First-principles data

ordered Ga0.5Al0.5N in P3m1, #156 (lattice fixed to that of InAlN2) was studied in GGA-PBEsol, where its hole mass (harmonic mean over directions) equals 0.462 m_e.
RbAlTe2 in C2/c was studied in GGA-PBEsol, where its hole mass (harmonic mean over directions) equals 0.664 m_e.
Cs2ZnF4 (cesium zinc fluoride) in I4/mmm, #139 was studied in HSEsol+SOC (remark: doubtful), where its hole mass (harmonic mean over directions) equals 4.022 m_e.
Within r²SCAN-L, MgCdZnTe3 (magnesium cadmium zinc telluride) in R3m, #160 is found to have a hole mass (harmonic mean over directions) of 0.325 m_e.
Within r²SCAN, K2Li4LaAcAs4 in C2/m, #12 is found to have a hole mass (harmonic mean over directions) of 0.395 m_e and an energy of mixing from KLi2AcAs2 and KLi2LaAs2 in the P-3m1 structure of 3.117 meV/atom.
BiGaO2S in P4mm was studied in GGA-PBEsol, where its hole mass (harmonic mean over directions) equals 0.688 m_e, its shear modulus (Hill average) equals 44.61 GPa, its Young's modulus (Hill average) equals 117.4 GPa, its elastic constant C11 equals 181.2 GPa and its elastic constant C12 equals 120.4 GPa.
Within OFR2, GaAlSSe2 in Cc, #9 is found to have a hole mass (harmonic mean over directions) of 0.563 m_e.
Within r²SCAN, BeGePAs in I2_12_12_1, #24 is found to have a hole mass (harmonic mean over directions) of 0.240 m_e and a highest zone-centre vibration of the computed cell of 569.4 cm⁻¹.
Within PBEsol+D3(BJ), PbHg2ZnTe4 (lead mercury zinc telluride) in P-4m2, #115 (remark: doubtful) is found to have a hole mass (harmonic mean over directions) of 0.211 m_e.
Sc2CF2 in P-3m1, #164 was studied in HSE06+D3(BJ) (remark: doubtful), where its hole mass (harmonic mean over directions) equals 1.004 m_e.
Li2CoSnS4 (lithium cobalt tin sulfide) in I-42m, #121 was studied in r²SCAN+rVV10, where its hole mass (harmonic mean over directions) equals 1.728 m_e and its largest spin moment on one atom equals 2.420 μB.
Within r²SCAN+SOC, K3Pr2YS6 in C2/m is found to have a hole mass (harmonic mean over directions) of 1.092 m_e, a largest spin moment on one atom of 1.858 μB and a largest orbital moment on one atom, in size of 0.406 μB.